DFT results

DFT-PBEsol run on Mo2Ru5 (R-3m), (11-20) surface, 5.4 Å film finished: surface formation energy = 3.0 J/m^2